DFT results

Calculations on a single gas-phase pair of neutral B and Sr atoms (lowest electronic state found, relative to the separated-atom limit) with scalar-relativistic Hartree-Fock (remark: not checked against measurements) yield a pair interaction energy at an interatomic distance of 1.5 Å of 8.215 eV, a pair interaction energy at an interatomic distance of 1.6 Å of 6.004 eV, a pair interaction energy at an interatomic distance of 1.8 Å of 2.886 eV, a pair interaction energy at an interatomic distance of 2 Å of 1.009 eV and a pair interaction energy at an interatomic distance of 2.2 Å of -0.018 eV.